Simulation summary

Task: estimate the HSEsol result for Cu3TaTeSeS2 (space group Cm).
Answer: formation energy -0.6 eV/atom

Task: estimate the DFT-HSE06 result for CaTi2O5 (space group P1).
Answer: formation energy -3.2 eV/atom

Task: estimate the r2SCAN+rVV10 result for Ba5Ge5N2 (space group Imm2).
Answer: formation energy -0.6 eV/atom

Q: What does DFT-r2SCAN give for CaSb6O4(PO4)4 (space group P-1)?
A: The formation energy is -2.0 eV/atom.

Q: What does DFT-r2SCAN give for TlCo3O6 (space group Cmcm)?
A: The formation energy is -1.2 eV/atom.

Q: What does DFT-HSE06 give for CdSO4 (space group Cmcm)?
A: The formation energy is -1.5 eV/atom.
Measurements on CdSO4 (Pmn21) find a formation enthalpy of -926.17 kJ/mol (298 K).

Task: estimate the r2SCAN+U result for TiW3O5(PO4)4 (space group Pc) (non-spin-polarized).
Answer: formation energy -2.4 eV/atom

Task: estimate the DFT-r2SCAN result for LuHf2ON3 (space group Cmcm).
Answer: formation energy -2.4 eV/atom